Computed values

AlGaNi6 (space group P4/mmm), under 1.5 GPa pressure | WC | theoretical bandgap energy 0.0 eV
sinoite (N2OSi2), (001) biaxial strain, ε_∥ = -3%, ε_⊥ = 0 | DFT (PBEsol) | theoretical bandgap energy 5.4 eV
GeSc2Te4 (space group I-4m2) | DFT (PBE) | theoretical bandgap energy 0.2 eV
C2Mo3N2Nb (space group P3m1), +1.2% biaxial strain parallel to (0001) | r2SCAN meta-GGA | theoretical bandgap energy 0.0 eV